First-principles data

Q: What does hybrid DFT (HSE06) give for Al2GeO5 (C2/c) (temperature: 300)?
A: The maximum directional lattice thermal conductivity κ_lat at T = 300 K (BTE with HSE06 force constants) is 17.41 W m⁻¹ K⁻¹, the average isotopically pure lattice thermal conductivity at 300 K (BTE, HSE06) is 16.00 W m⁻¹ K⁻¹, the four-phonon scattering fraction for heat-carrying phonons at 300 K (BTE, HSE06) is 2.7 %, the κ-weighted median phonon MFP (HSE06, BTE, 300 K) is 51.1 nm, the 300 K lattice thermal conductivity (LTC) along a from the Peierls–Boltzmann equation using HSE06 is 15.43 W m⁻¹ K⁻¹ and the b-axis lattice thermal conductivity at 300 K (HSE06, phonon BTE) is 15.01 W m⁻¹ K⁻¹.

Q: What does r2SCAN+U give for PbFe2O4 (Pnma)?
A: The magnetic moment is 0.00 μB per atom.